First-principles data

According to r²SCAN, a Zn atom (bonded to 4 O; 2.50 Å from the defect) at interstitial H (charge -1; as H on metal; nearest metals Zn at 1.6 Å, Zn at 1.8 Å, Zn at 2.5 Å, In at 2.9 Å and Zn at 3.3 Å) in amorphous In-Zn-O with In:Zn = 1:2 (remark: such values missed their lab check; a learned potential made the glass; usually not the lowest form at this charge) has a ⁶⁷Zn quadrupole coupling C_Q (eQV_zz/h) of 22.6 MHz and an EFG tensor asymmetry of 0.79. According to r²SCAN+rVV10, Nb adatom at a close-packed Ni(100) step (remark: the adatom is metastable, as it's lower once it enters or rearranges the surface) has an E(step foot) − E(terrace) of -0.478 eV.